First-principles data

HSE06-D3(BJ)//r2SCAN+rVV10 gives tetrakis(dimethylamido)hafnium adsorbed on a full inhibitor layer of butanethiol (bound by BuSH + OH* → C4H9S* + H2O; 3.3 per nm²) on amorphous HfO2 film surface with an areal OH density of 6.7/nm² (1.19 nm² cell) (remark: not checked against measurements; one patch of a glass that a learned potential made) a molecular adsorption energy (negative if bound) of -0.89 eV. rev-vdW-DF2//r2SCAN+rVV10 predicts that tetrakis(dimethylamido)hafnium adsorbed on a full inhibitor layer of hexamethyldisilazane (bound by SiMe3(NHSiMe3) → Si2C6H18N* + ½ H2; 2.0 per nm²) on bare (110) face of tungsten (1.48 nm² cell) (remark: not checked against measurements) has a molecular adsorption energy (negative if bound) of -0.55 eV. optB88-vdW//r2SCAN+rVV10 gives bis(cyclopentadienyl)ruthenium adsorbed on a full inhibitor layer of butanethiol (bound by BuSH → C4H9S* + ½ H2; 5.6 per nm²) on clean TiN(100) surface (1.78 nm² cell) (remark: not checked against measurements; the reference layer relaxed to a lower form) a molecular adsorption energy (negative if bound) of -0.58 eV. optB88-vdW//r2SCAN+rVV10 predicts that MoCl5 adsorbed on a full inhibitor layer of HCOOH (bound by HCOOH + OH* → CHO2* + H2O; 4.5 per nm²), less one molecule per cell, on amorphous Al2O3 film surface with an areal OH density of 7.2/nm² (1.11 nm² cell) (remark: not checked against measurements; one patch of a glass that a learned potential made; the slab has a lower form) has a molecular adsorption energy (negative if bound) of -1.56 eV. r2SCAN+rVV10 predicts that bis(ethylcyclopentadienyl)ruthenium adsorbed on a full inhibitor layer of bis(dimethylamino)dimethylsilane (bound by SiMe2(NMe2)2 + H* → SiC4H12N* + C2H7N; 2.0 per nm²) on (0001) surface of β-Si3N4 with 6.0 OH and 6.0 NH groups per square nanometre (1.50 nm² cell) (remark: not checked against measurements; the slab has a lower form) has a molecular adsorption energy (negative if bound) of -0.59 eV. optB88-vdW//r2SCAN+rVV10 predicts that HfCl4 adsorbed on a full inhibitor layer of ethanethiol (bound by EtSH → C2H5S* + ½ H2; 6.3 per nm²), less one molecule per cell, on bare (0001) face of ruthenium (1.57 nm² cell) (remark: not checked against measurements) has a molecular adsorption energy (negative if bound) of -0.37 eV. r2SCAN+rVV10 predicts that H2 adsorbed on a full inhibitor layer of pyrrole (bound by pyrrole → C4H4N* + ½ H2; 4.6 per nm²) on bare (110) face of molybdenum (1.54 nm² cell) (remark: this method missed its lab check on layers' densities and losses) has a molecular adsorption energy (negative if bound) of -0.08 eV. optB88-vdW//r2SCAN+rVV10 predicts that tetrakis(ethylmethylamido)hafnium adsorbed on a full inhibitor layer of butanethiol (bound by BuSH → C4H9S* + ½ H2; 6.1 per nm²) on bare (111) face of copper (1.48 nm² cell) (remark: not checked against measurements) has a molecular adsorption energy (negative if bound) of -0.84 eV. rev-vdW-DF2//r2SCAN+rVV10 gives tricarbonyl(trimethylenemethane)ruthenium adsorbed on a full inhibitor layer of 2,2,6,6-tetramethyl-3,5-heptanedione (enol) (bound by Hthd + OH* → C11H19O2* + H2O; 1.4 per nm²), less one molecule per cell, on amorphous SiO2 film surface with an areal OH density of 4.1/nm² (1.45 nm² cell) (remark: not checked against measurements; one patch of a glass that a learned potential made; the slab has a lower form) a molecular adsorption energy (negative if bound) of -0.69 eV. ωB97M-V//r2SCAN+rVV10 predicts that tricarbonyl(1,3-cyclohexadiene)ruthenium adsorbed on amorphous TiO2 film surface with an areal OH density of 4.1/nm² (1.46 nm² cell) (remark: not checked against measurements; one patch of a glass that a learned potential made) has a molecular adsorption energy (negative if bound) of -0.96 eV. rev-vdW-DF2//r2SCAN+rVV10 gives dicarbonyl(cyclopentadienyl)cobalt adsorbed on Cu2O(100) with 5.6 bridging OH per nm² (a model of copper's native oxide) (1.43 nm² cell) (remark: not checked against measurements) a molecular adsorption energy (negative if bound) of -0.66 eV. optB88-vdW//r2SCAN+rVV10 predicts that pentakis(dimethylamido)tantalum adsorbed on bare Co(0001) (0.84 nm² cell) (remark: not checked against measurements; crowded by its periodic images) has a molecular adsorption energy (negative if bound) of -1.48 eV. optB88-vdW//r2SCAN+rVV10 predicts that tetraisopropoxohafnium adsorbed on amorphous MoO3 with 4.1 OH per nm² (a model of molybdenum's native oxide) (1.46 nm² cell) (remark: not checked against measurements; includes a rearrangement of the surface; one patch of a glass that a learned potential made) has a molecular adsorption energy (negative if bound) of -2.23 eV.